DFT results

Task: estimate the DFT (r2SCAN) result for tetragonal EuGd(PO4)2 (I-4m2, #119).
Answer: energy separation to the next valence band of the same spin 0.01 eV and absolute energy difference between the majority- and minority-spin VBMs 0.17 eV

Q: What does r²SCAN+U give for monoclinic CaLaCrTiO6 (Pc, #7)?
A: The energy separation to the next valence band of the same spin is 0.16 eV.

Q: What does DFT (r2SCAN) give for Pr2NpO6 (Pnnm)?
A: The energy separation to the next valence band of the same spin is 0.00 eV and the absolute energy difference between the majority- and minority-spin VBMs is 0.73 eV.

Task: estimate the r²SCAN+U result for Sr2La2MgMnO8 (P4/mmm).
Answer: energy separation to the next valence band of the same spin 0.00 eV